Calculated properties

CdMnBr4 in R-3m by DD-RSH-CAM => theoretical widest DOS gap near the Fermi level EF 5.199 eV, theoretical occupied-unoccupied gap 5.199 eV, maximum spin magnetic moment on a single atom 4.681 μB
orthorhombic red lead in Pbam, lead-site phosphorus (site 1 of 2), on 1 of 12 sublattice sites by hybrid DFT (HSE06) (remark: doubtful: the run may have ended in a false, metastable or unconverged electronic or spin state) => theoretical widest DOS gap near the Fermi level EF 0.392 eV, theoretical occupied-unoccupied gap 0.000 eV, total spin magnetic moment of the cell 0.000 μB, maximum spin magnetic moment on a single atom 0.000 μB [experimental value: undoped Pb3O4 (red lead, P42/mbc): band gap = 2.14 eV]
YScNb2O8 in C2 by hybrid DFT (HSE06) => theoretical widest DOS gap near the Fermi level EF 4.986 eV, theoretical occupied-unoccupied gap 4.986 eV
Ca6Ge2O in P21/c, neutral Ca vacancy (site 2 of 3), 36-atom cell by r²SCAN+rVV10 => theoretical widest DOS gap near the Fermi level EF 0.622 eV